Computed values

r²SCAN predicts that an O atom (bonded to 3 In and 1 Zn; 2.85 Å from the defect) at interstitial H (charge +1; as a hydroxyl; nearest metals In at 2.4 Å, In at 2.6 Å, Zn at 2.8 Å, Zn at 2.8 Å and Ga at 2.8 Å) in InGaZnO4 quenched into the amorphous state at 270 K ps⁻¹ (remark: not checked against measurements; a learned potential made the glass; without the cell's charged background, about 0.2 eV higher per unit of positive charge; with the core hole its sign may differ) has an initial-state O 1s core-level binding energy shift relative to the O average in the defect-free film of -0.15 eV and an O 1s binding energy shift in the initial-state approximation, relative to the same atom without the defect of 0.23 eV.